Simulation summary

r²SCAN with HSE06 band edges run on C (space group Fd-3m), Br on C's site, with the pure elements as reservoirs (remark: not converged with the cell's size; not checked against measurements) finished: defect formation enthalpy with the Fermi energy at midgap = 18.40 eV, defect charge state q (E_F at midgap) = 1 e
hybrid DFT (HSE06) run on substitutional F at the O site in a-InGaZnO with In:Ga:Zn = 1:3:2, at an O site originally bonded to Ga at 1.82 Å, Ga at 1.83 Å, Zn at 1.99 Å (remark: a learned potential made the glass; not checked against measurements; one site in one model; the ion has left its site, so it's more like an interstitial near a neutral vacancy) finished: (1+/1−) charge transition level below the CBM = -0.23 eV